r2SCAN+rVV10 gives a surface O atom (bonded to Ti, and to Ti of the adsorbate; level with the adsorbate-free surface's top heavy atom; one of 2 alike) beside the adsorbed product of the step O-H* + O-TiBr3* → (O)2TiBr2* + HBr (earlier: TiBr4 binds at O-H and loses Br as HBr) on hydroxylated anatase TiO2 (001) facet with 4.7 singly coordinated OH groups per nm² (coverage 0.78 per nm²) (remark: the real surface's full reconstruction is left out; the product may have lower forms) a d(O–Ti) of 1.83 Å and a bond length between surface O and adsorbate Ti of 1.76 Å.